K3CePu2S6 (space group C2/m) by HSE06 → calculated E_gap 2.12 eV
FeAm4OS6 (space group P6_3mc, No. 186) by r2SCAN → average atomic basin volume of iron from Bader analysis 10.9 Å3, average atomic basin volume of americium from Bader analysis 19.2 Å3, average atomic basin volume of oxygen from Bader analysis 11.7 Å3, average atomic basin volume of sulfur from Bader analysis 24.2 Å3
CaZn13 (space group Fm-3c, No. 226) by r2SCAN → 400–700 nm absorption cross section per volume of a sphere in water in the small-particle limit 7.4 μm²/μm³, 700–1350 nm absorption cross section per volume of a sphere in water in the small-particle limit 2.3 μm²/μm³
GdIrSi3 (space group I4mm, No. 107) by r2SCAN → abs(m_spin) on Gd (SOC) 7.02 μ_B
La3Al5O12 (space group Ia-3d) by r2SCAN → convex hull distance ΔE_hull 70 meV per atom, cohesive energy 6.66 eV per atom, ρ 5.18 g cm⁻³
G-phase Ta6Ni16Si7 by r2SCAN → bulk modulus B_0 249 GPa
CsRuAgH6 (space group Cm, No. 8) by r2SCAN with spin–orbit coupling → r2SCAN+SOC band gap 0.87 eV
Nb6CP2 (space group C2/m) by r2SCAN → Im ε_inter at ħω = 3 eV 19, Im ε_inter at ħω = 5 eV 12
Ca2Fe2P2N (space group C2/m) by r2SCAN → mean atomic volume 16.4 Å3/atom
C12H13NO6 (space group P-1, No. 2) by r2SCAN+rVV10 shifted to the HSE06 gap → energy at which direct absorption first reaches 1 per micrometre 3.74 eV, calculated optical absorption onset relative to E_g 0.06 eV, energy at which direct absorption first reaches 10 per micrometre 3.88 eV, α_direct at λ = 589 nm 0.00 per μm, theoretical maximum power conversion efficiency of a 0.5 μm thick solar cell from direct absorption 0.4 %
LiPb2B5O10 (space group P2_1/m, No. 11) by r2SCAN → ΔH_f -2.33 eV per atom
monoclinic barium iridium trioxide (space group C2/m, No. 12) by r2SCAN → L* value 46, a* 9, CIE b* -5, C* value in CIELAB color space 10
Sm5Ga3 (space group P4/ncc, No. 130) by r2SCAN → unscreened intraband plasma energy 1.59 eV, first (lowest) plasmon energy 13.09 eV, negative of the ratio of the real to the imaginary part of the permittivity at 633 nm 0.48, α_s (opaque sample) 43 %, daylight transmittance of a 10 nm film 37 %, hyperbolic spectral bandwidth Δ(ħω) 0.00 eV
KFe(HPO3)2 (space group P6_3mc, No. 186) by r2SCAN+U → θ_CW -53 K
Ca3V5O12 (space group C2/c, No. 15) by r2SCAN+U → bandgap pressure coefficient α_P -7.2 meV/GPa, calculated volume deformation potential of the band gap a_V 0.96 eV, calculated rate of change of the minimum vertical gap with the natural logarithm of volume 0.72 eV, logarithmic derivative of the magnetic moment with respect to volume 0.12, bulk modulus of elasticity 134 GPa
RbHg2 (space group Imma, No. 74) by r2SCAN → Bader partial charge averaged over Rb sites 0.73 e, Bader partial charge averaged over Hg sites -0.37 e